Simulation summary

Crystal; Symmetry; Method; Cohesive energy [eV per atom]
Ba2Cu3NaS5; C2/m; r²SCAN; 4.06